First-principles data

We ran r2SCAN+U on AgHgNiF6 (C2/c) and found that its hole mass (at 25° from [101]) is 4.1 m_e, its hole mass (at 3° from [10−1]) is 8.7 m_e and its hole mass (along b) is 13 m_e. We ran r2SCAN on Zr3Ni2CuAl3 (P-62m) and found that its interband ε2 (3 eV) is 14 and its interband ε2 (5 eV) is 10. When Dion–Jacobson layered perovskite RbCa2Ta3O10 is calculated with r2SCAN, the bulk modulus is 103 GPa. When Li2MnBr6 (P-31m) is calculated with r2SCAN+U+rVV10, the mean Bader basin volume (Li) is 3.6 Å³, the mean Bader basin volume (Mn) is 9.8 Å³ and the mean Bader basin volume (Br) is 34.7 Å³. We ran r2SCAN on Cu2HgMnS4 (I-42m) and found that its states at the Fermi level per eV per atom of its element (Cu 3d) is 0.43, its states at the Fermi level per eV per atom of its element (Hg 5d) is 0.029, its states at the Fermi level per eV per atom of its element (Mn 3d) is 0.32 and its states at the Fermi level per eV per atom of its element (S 3p) is 0.36. When La2Ru2Cu (C2/c) is calculated with r2SCAN, the interband ε2 (0.5 eV) is 72, the interband ε2 (0.75 eV) is 52, the interband ε2 (1 eV) is 39, the interband ε2 (1.25 eV) is 35, the interband ε2 (1.5 eV) is 32 and the interband ε2 (2 eV) is 26. We ran r2SCAN on Rb3AcSb2O6 (P-3m1) and found that its mean electron effective mass is 0.99 m_e. When Na3Sn2TaSe6 (C2/m) is calculated with r2SCAN+rVV10, the calculated least direct gap is 0.39 eV and the calculated band gap with spin-orbit coupling is 0.28 eV. When ZnNi4O6 (Cmcm) is calculated with r2SCAN+U, the density is 6.45 g/cm³. We ran r2SCAN on HfTiP2 (P63mc) and found that its states at Fermi level with spin-orbit coupling is 0.33 per eV per atom and its cohesive energy with spin-orbit coupling is 5.73 eV/atom. When Mg5IrPt4 (P4/mmm) is calculated with r2SCAN, the states at Fermi level with spin-orbit coupling is 0.31 per eV per atom and the cohesive energy with spin-orbit coupling is 4.30 eV/atom. We ran HSE06 on C6H2Ag2N2O4 (P4_3) and found that its calculated least direct gap is 2.82 eV and its calculated band gap with spin-orbit coupling is 2.79 eV.